DFT results

With transition-state theory on HSE06-D3(BJ)//r2SCAN+rVV10, we obtain for the reaction Br* + H* → HBr(g) (recombinative desorption) at two neighbouring rebonded atoms at a step's foot (Si-Br and Si-H) on otherwise Cl-terminated Si(001)-(2×1) with rebonded SB steps (periodic surface cell, 4.73 nm²) (remark: r2SCAN+rVV10 missed its lab check on barriers; the products lie above the transition state; the saddle may be that of another motion) a log10 k (k in s⁻¹) at 400 °C of -7.3, a log10 k (k in s⁻¹) at 600 °C of -2.4, a log10 k (k in s⁻¹) at 800 °C of 0.7 and a log10 k (k in s⁻¹) at 1000 °C of 2.8. With transition-state theory on rev-vdW-DF2//r2SCAN+rVV10, we obtain for the reaction SiH3CH3(g) → SiH2CH3* + H* (dissociative adsorption) at neighbouring atoms of two dimers in one row (bare Ge and bare Ge) on clean Si(001)-2x1 (periodic surface cell, 2.36 nm²) (remark: r2SCAN+rVV10 missed its lab check on barriers; a state with two lone dangling bonds may have a lower, spin-polarized form) a log₁₀ of the first-order rate constant for reaction from the adsorbed state, in s⁻¹, at 800 °C of 9.3 and a log₁₀ of the first-order rate constant for reaction from the adsorbed state, in s⁻¹, at 1000 °C of 9.7.